Calculated properties

monoclinic CdN₄H₈Cl₂ in C2/m
functional: hybrid DFT (HSE06)
average of the 4 shortest interatomic distances from the Cd site: 2.395 Å